(010)-oriented Pd3Au2Al surface (space group #65), 12.4 Å film by PBEsol -> calculated band gap 0.00 eV
Ge2Si2C (space group #44) by HSE06 -> calculated band gap 0.00 eV
(001)-oriented SrCaAg surface (space group #12), 7.2 Å film by HSE06 -> calculated band gap 0.00 eV
TaMo8 (space group I4/mmm), (110) surface, 6.7 Å film by HISS -> calculated band gap 0.00 eV